Calculated properties

When NaCdAs (space group Pnma) is calculated with the RPA on a second structure type (on r2SCAN's orbitals), the relative energy ΔE of the half-Heusler structure (RPA) is 45 meV per atom.